Calculated properties

Crystal; Space group; Case; Theory; Remark; Magnetic moment [μB per atom]
Ge2WCrTe6; R3; -; vdW-DF-cx; -; 0.26
hcp cobalt; P63/mmc; (0001) surface plane, 5.9-Å-thick slab; DFT (PBE); -; 1.71
iron(II) oxide; P42/mmc; (101) surface plane, 9.9-Å-thick slab; DFT (PBEsol); not the ground state; 1.50
FeCoNi; I4mm; (100) surface plane, 4.9-Å-thick slab; DFT (PBEsol); -; 1.68